[DFT-r2SCAN] Ba3Cu2Sn7 (Cmmm, orthorhombic): L* = 81, a* value = 0.00, b* value = 6, C* = 6
[DFT-r2SCAN] Am3Si4 (Immm): N(E_F) including spin-orbit coupling = 1.00 per eV per atom
[DFT-HSE06] Ag3OF2 (C2/m, monoclinic): largest magnitude of the magnetisation integrated over one Ag-centred atomic sphere = 0.42 μB, largest magnitude of the magnetisation integrated over one O-centred atomic sphere = 0.39 μB
[r2SCAN+rVV10] CaY3Te4 (Cmmm): hyperbolic spectral bandwidth Δ(ħω) = 0.00 eV, interband ε_2 averaged over 800–2500 nm = 6.4
[r2SCAN+rVV10] Rb3K2TlCl6 (C2/m, monoclinic): average electron effective mass = 0.85 m₀
[DFT-r2SCAN] Ac2Al3Si (Pmm2, orthorhombic): reflectance trough wavelength = 530 nm, reflectance R(λ_dip) = 46 %
[DFT-r2SCAN] ordered Na2AuSb0.5As0.5 (Amm2, orthorhombic): m_h* (∥ a) = 0.12 m₀, effective mass of holes in the c direction = 1.2 m₀, hole mass along the b-axis = 3.0 m₀
[r2SCAN shifted to the HSE06 gap] Li2CaZrS4 (P2/m, monoclinic): theoretical absorption onset energy minus bandgap = 0.31 eV, lowest photon energy with direct absorption coefficient α_dir ≥ 10 μm⁻¹ = 3.29 eV, coefficient of direct absorption for 589 nm light = 0.85 per μm, theoretical maximum power conversion efficiency of a 0.5 μm thick solar cell from direct absorption = 16.9 %
[DFT-r2SCAN] BaRhCu (P-6m2, hexagonal): bulk resistivity times mean free path along the axis where the product is largest = 82.9 ×10⁻¹⁶ Ω m²
[DFT-r2SCAN] Rb3Pa2PuO9 (P-3m1, trigonal): cell volume per atom = 16.5 Å³ per atom
[DFT-r2SCAN] ThPd2Ge2 (I4/mmm): average Bader charge of Th = 1.88 e, average Bader charge of Pd = -0.65 e, average Bader charge of Ge = -0.29 e
[DFT-r2SCAN] Tl2TeAt4 (I4/mmm): r2SCAN band gap without spin-orbit coupling = 0.95 eV
[r2SCAN+rVV10] LuTeCl (Pmmn, orthorhombic): cell volume per atom = 31.2 Å³ per atom
[DFT-r2SCAN] SrScAu2Ga2 (P-3m1, trigonal): bulk resistivity times mean free path along the axis where the product is largest = 27.9 ×10⁻¹⁶ Ω m²
[r2SCAN+U] CuFeAu2O6 (C2/c, monoclinic): second-order elastic constant C44 = 71.9 GPa, second-order elastic constant C55 = 90.9 GPa, second-order elastic constant C66 = 82.0 GPa, second-order elastic constant C15 = 5.4 GPa, second-order elastic constant C25 = 8.6 GPa, second-order elastic constant C35 = 7.1 GPa
[DFT-r2SCAN] SrPdRuO6 (P312, trigonal): interband ε_2 at 0.5 eV = 4.9, interband ε_2 at 0.75 eV = 1.1, interband ε_2 at 1 eV = 2.9, interband ε_2 at 1.25 eV = 4.8, interband ε_2 at 1.5 eV = 3.5, interband ε_2 at 2 eV = 5.9
[DFT-r2SCAN] Ca2SnO4 (Cmce, orthorhombic): theoretical min. direct gap = 3.85 eV, theoretical fundamental gap including spin–orbit effects = 3.85 eV [expt.: Ca2SnO4 (Pbam): band gap = 5.05 eV]
[DFT-r2SCAN] RuP3O9 (P2_1/c, monoclinic): depth of the other spin channel's band edge below the valence band maximum = 0.37 eV, onset of opposite-spin states above the bottom of the conduction band = 1.59 eV
[r2SCAN+U shifted to the HSE06 gap] Rb2U(PO4)2 (P-3, trigonal): zero-frequency electronic refractive index = 1.58, clamped-ion dielectric permittivity ε(∞) = 2.50, n at 589 nm = 1.60, Δn(λ → ∞) = 0.004, birefringence Δn at 589 nm = 0.004, Abbe coefficient = 54
[r2SCAN+U+rVV10] Cs2Tl2MnCl6 (C2/m, monoclinic): centre of gravity of the occupied Mn 3d states with respect to the top of the valence band = -2.79 eV, Cl 3p orbital occupancy per atom = 5.6, centre of gravity of the occupied Cl 3p states with respect to the top of the valence band = -2.05 eV
[DFT-r2SCAN] ordered Mg2In0.5Ga2.5 (P4/mmm, tetragonal): real dielectric function ε_1(633 nm) = -33, imaginary relative permittivity (2nk) at 633 nm = 22
[r2SCAN+U] double perovskite Sm2NiMnO6: E_f = -2.84 eV per atom
[r2SCAN+rVV10 shifted to the HSE06 gap] AuInS2 (I-42m, tetragonal): refractive index for 589 nm light polarised normal to the c axis = 2.64, index of refraction along c at a wavelength of 589 nm = 2.63
[r2SCAN+rVV10] Tl3Ce2NpS6 (C2/m, monoclinic): average electron effective mass = 8.70 m₀